When the (11-20) facet of Cd5SeS4 (space group R3m, rhombohedral) is calculated with r2SCAN+rVV10, the valence band maximum below the vacuum level is 6.15 eV.
When the (2 1 1) facet of Zn3Sc3N (space group Fd-3m, cubic) is calculated with r2SCAN meta-GGA, the surface energy per unit area is 1.62 J/m2.
When HfCe3Ba4O12 (space group R-3c, rhombohedral) is calculated with HSE06 hybrid DFT, the net magnetization is 0.00 μ_B/atom.
We ran r2SCAN+rVV10 on Pd2Sr13 (space group P-1, triclinic) and found that its theoretical electronic band gap is 0.00 eV.